Computed values

Calculations on rock-salt LaN (Fm-3m) with r2SCAN meta-GGA yield a calculated least direct gap of 0.20 eV.
With HSE06 hybrid DFT, we obtain for KLi2Zr3Rh2Pt2Bi3Te2 (P-4m2) a calculated least direct gap of 0.07 eV.
Calculations on GdCu8Mg3VSi3Te4Se12 (Pm) with HSE06 hybrid DFT yield a calculated least direct gap of 1.11 eV.
With HSE06 hybrid DFT, we obtain for ScAlP2 (P3m1) a calculated least direct gap of 2.03 eV.